We ran RPBE ΔSCF on r2SCAN+rVV10 geometries on a surface Rh atom (bonded to H and 9 Rh; level with the adsorbate-free surface's top heavy atom; one of 6 alike) beside reacted SiH3(NiPr2) (split into C6H14NSi (on Rh) and 3 × H (on Rh)) on bare Rh(111) surface (coverage 1.01 per nm²) (remark: its lab check passed, but had no case like this; other products may be lower) and found that its core-level Rh 3d5/2 binding energy (from the Fermi level, calibrated to one measured line) is 306.82 eV and its core-level Rh 3d5/2 binding-energy shift (relative to the substrate's own line) is -0.40 eV.